DFT results

[PBEsol ΔSCF on r2SCAN+rVV10 geometries] bare Mo(110), surface Mo atom (bonded to 10 Mo, and to Zn of the adsorbate; level with the adsorbate-free surface's top heavy atom; one of 3 alike) beside intact adsorbed ZnMe2, coverage 0.89 per nm² (remark: its lab check passed, but had no case like this; at best metastable, as a reacted form is lower): core-level Mo 3d5/2 binding energy (from the Fermi level, calibrated to one measured line) = 227.66 eV, core-level Mo 3d5/2 binding-energy shift (relative to the substrate's own line) = -0.23 eV